Calculated properties

- CSe2 (space group Pa-3, no. 205): PET-OMat-S (machine-learned potential) (remark: doubtful: it includes the strain energy of another functional's geometry) energy relative to the Pbcn structure -3.99 meV/atom